Simulation summary

Within GGA-PBEsol, orthorhombic TaZrC2 (Pmm2) is found to have a unit cell dimension a of 3.217 angstrom, a unit cell dimension b of 4.537 angstrom, a lattice constant c of 9.667 angstrom, a density ρ of 10.46 g/cm^3, a nearest-neighbor distance averaged over all atoms of 2.250 angstrom and a shortest center-to-vertex distance in the C coordination polyhedron of 2.228 angstrom.
Within GGA-PBEsol, tetragonal NiCo4Hf5 (P4/mmm) (+3% isotropic strain within the (001) plane) is found to have a unit cell dimension a of 3.207 angstrom, a lattice constant c of 15.04 angstrom, a density ρ of 12.74 g/cm^3, a nearest-neighbor distance averaged over all atoms of 2.717 angstrom, a shortest center-to-vertex distance in the Co coordination polyhedron of 2.712 angstrom and a longest Co bond length in the first coordination shell of 2.723 angstrom.
rhombohedral Ni2AgSb (R-3m) (at a pressure of 4.5 GPa) was studied in r²SCAN, where its unit cell dimension a equals 4.298 angstrom, its lattice constant c equals 21.69 angstrom, its density ρ equals 9.964 g/cm^3 and its nearest-neighbor distance averaged over all atoms equals 2.543 angstrom.
Mg2Cd2HgSe5 (P3m1) (-1.5% biaxial strain in the (11-20) plane) was studied in GGA-PBE, where its unit cell dimension a equals 4.319 angstrom, its lattice constant c equals 34.71 angstrom, its density ρ equals 5.069 g/cm^3, its nearest-neighbor distance averaged over all atoms equals 2.627 angstrom, its shortest center-to-vertex distance in the Se coordination polyhedron equals 2.578 angstrom and its longest Se bond length in the first coordination shell equals 2.701 angstrom.
Within GGA-PBE, orthorhombic Ni4Tb2HoGe4 (Immm) is found to have a unit cell dimension a of 4.101 angstrom, a unit cell dimension b of 6.694 angstrom and a lattice constant c of 13.54 angstrom.
Within GGA-PBEsol, NiAs-type NiBi (P63/mmc) (+1.6% biaxial strain in the (11-20) plane) is found to have a unit cell dimension a of 4.137 angstrom, a lattice constant c of 5.252 angstrom, a density ρ of 11.62 g/cm^3, a nearest-neighbor distance averaged over all atoms of 2.663 angstrom, a shortest center-to-vertex distance in the Ni coordination polyhedron of 2.626 angstrom and a longest Ni bond length in the first coordination shell of 2.724 angstrom. In the lab, unstrained NiBi (NiAs type, P63/mmc) shows a = 4.07, c = 5.34 Å (55 at% Ni).
Within r²SCAN, orthorhombic TaTiSi4 (F222) (-2% isotropic strain within the (010) plane) is found to have a unit cell dimension a of 4.692 angstrom, a unit cell dimension b of 8.353 angstrom, a lattice constant c of 8.417 angstrom, a density ρ of 6.870 g/cm^3, a nearest-neighbor distance averaged over all atoms of 2.488 angstrom and a shortest center-to-vertex distance in the Si coordination polyhedron of 2.466 angstrom.
Within GGA-PBE, monoclinic CsH2AsO4 (P21/m) (uniaxial strain ∥ [100]: -0.5%) is found to have a unit cell dimension a of 5.165 angstrom, a unit cell dimension b of 6.644 angstrom, a lattice constant c of 8.186 angstrom, a density ρ of 3.392 g/cm^3, a nearest-neighbor distance averaged over all atoms of 1.512 angstrom and a shortest center-to-vertex distance in the Cs coordination polyhedron of 3.193 angstrom. As measured, unstrained CsH2AsO4 (I-42d) has a density of 3.53 g/cm³ (single crystal).
Within PBE+U, LiPbFe2F9 (C2/c) is found to have a unit cell dimension a of 6.827 angstrom, a unit cell dimension b of 13.81 angstrom, a lattice constant c of 7.607 angstrom and an angle β between the conventional lattice vectors a and c of 90.40 degrees.
Within GGA-PBE, monoclinic PdPt2IrSi4 (Pm) (uniaxial strain ∥ [001]: +1.5%) is found to have a unit cell dimension a of 5.550 angstrom, a unit cell dimension b of 3.554 angstrom, a lattice constant c of 6.128 angstrom, a density ρ of 11.01 g/cm^3, a nearest-neighbor distance averaged over all atoms of 2.429 angstrom and a shortest center-to-vertex distance in the Ir coordination polyhedron of 2.421 angstrom.
rhombohedral MoZr2Ti2C5 (R3m) was studied in GGA-PBEsol, where its unit cell dimension a equals 3.146 angstrom, its lattice constant c equals 38.58 angstrom, its density ρ equals 6.542 g/cm^3, its nearest-neighbor distance averaged over all atoms equals 2.203 angstrom, its shortest center-to-vertex distance in the Ti coordination polyhedron equals 2.181 angstrom and its longest Ti bond length in the first coordination shell equals 2.194 angstrom.
Within GGA-PBE, orthorhombic Al2LaCsGe2 (Pmm2) is found to have a unit cell dimension a of 4.354 angstrom, a unit cell dimension b of 5.020 angstrom, a lattice constant c of 7.691 angstrom, a density ρ of 4.654 g/cm^3, a nearest-neighbor distance averaged over all atoms of 2.821 angstrom and a shortest center-to-vertex distance in the Al coordination polyhedron of 2.440 angstrom.
trigonal Ga3AlN2P2 (P3m1) (+0.8% isotropic strain within the (0001) plane) was studied in GGA-PBEsol, where its unit cell dimension a equals 3.529 angstrom, its lattice constant c equals 11.62 angstrom, its density ρ equals 4.323 g/cm^3, its nearest-neighbor distance averaged over all atoms equals 2.054 angstrom, its shortest center-to-vertex distance in the Ga coordination polyhedron equals 1.950 angstrom and its longest Ga bond length in the first coordination shell equals 2.352 angstrom.
Within r²SCAN+rVV10, tetragonal ordered CdSe0.5Te0.5 (P4/nmm) (initialized in the P4/nmm phase) is found to have a unit cell dimension a of 4.157 angstrom, a lattice constant c of 11.74 angstrom, a density ρ of 7.060 g/cm^3, a nearest-neighbor distance averaged over all atoms of 2.820 angstrom and a shortest interatomic distance involving Cd of 2.757 angstrom.
Within GGA-PBE, hexagonal Zn5Ag5Sr2 (P6mm) is found to have a unit cell dimension a of 5.738 angstrom, a lattice constant c of 8.729 angstrom, a density ρ of 6.947 g/cm^3, a nearest-neighbor distance averaged over all atoms of 2.785 angstrom, a shortest center-to-vertex distance in the Sr coordination polyhedron of 3.314 angstrom and a longest Sr bond length in the first coordination shell of 3.665 angstrom.
GaAlO3 (R-3) (-1.6% biaxial strain in the (0001) plane) was studied in GGA-PBE, where its unit cell dimension a equals 4.850 angstrom, its lattice constant c equals 13.53 angstrom, its density ρ equals 5.231 g/cm^3, its nearest-neighbor distance averaged over all atoms equals 1.881 angstrom, its shortest center-to-vertex distance in the Ga coordination polyhedron equals 1.918 angstrom and its longest Ga bond length in the first coordination shell equals 2.113 angstrom.